{"compound": "amorphous SiO2 with 1.4 × 10¹⁴ free OH groups/cm²", "system": "etch step (*O)SiF3 + HF(g) + H2O(g) → *OH + H2O(g) + SiF4(g) (HF breaking the last Si-O back bond, with H2O as the proton's relay; once the site has reacted with 2 HF), initial d(Si-F) = 1.56, 1.57, 1.58 Å and d(Si-O) = 1.59 Å at the reacting Si, 1.59 Å bond broken, cell area 1.45 nm²", "method": "HSE06-D3(BJ)//r2SCAN+rVV10 with a ωB97M-V cluster correction", "remark": "r2SCAN+rVV10 missed its lab check on barriers; a higher saddle may lie on the way; one patch of a glass that a learned potential made; one site of one small amorphous model; the barrier may be largely the molecule's release from another site; the saddle covers only a later part of the step; the surface is metastable, as it has a lower form", "ΔE‡ relative to the adsorbed reactants [eV]": 1.54, "overall activation energy (maximum energy rise from any state to any later state, desorption included) [eV]": 2.02}
{"compound": "Cl2/GaAs(110) adsorption system with a bare substrate", "system": "0.74 intact molecules per nm²", "method": "r2SCAN+rVV10", "remark": "this method missed its lab check; at best metastable, as a reacted form is lower in r2SCAN+rVV10", "adsorption energy (negative if bound) [eV]": -0.70}